{"compound": "NbV2Ir3", "space_group": "P4/mmm", "method": "r2SCAN meta-GGA", "quadrupole coupling size (V) [MHz]": 1.27, "highest NQR line (V) [MHz]": 0.272}
{"compound": "Rb3Cu2CoF9", "space_group": "C2", "method": "r2SCAN+U", "quadrupole coupling size (Co) [MHz]": 91.9, "highest NQR line (Co) [MHz]": 19.7}